First-principles data

compound & space group & system & method & γ_surf [J/m²] \\
\hline
Sn₃K₂O₇ & No. 62 & (001)-oriented surface & DFT (r2SCAN) & 0.72 \\